formula; system; functional; remark; adiabatic electron affinity (AEA) [eV]; VDE (anion) [eV]
gaseous Y(iPr-fmd)2; name: bis(N,N'-diisopropylformamidinato)yttrium; PBE0-D3(BJ)//ωB97X-D3(BJ); "not checked against measurements; a ground state's spin is unsure; more diffuse functions might bind the anion more; the ion is at best metastable"; -0.21; 0.05